At the r2SCAN+D3(BJ) level, B1 Cd2 F2 K1 O3 (space group R32) (remark: doubtful: it includes the strain energy of another functional's geometry) shows a formation energy of -2.10 eV per atom.

At the GGA-PBEsol level, V4PbC2As (space group P-6m2) shows a formation energy of -0.44 eV per atom.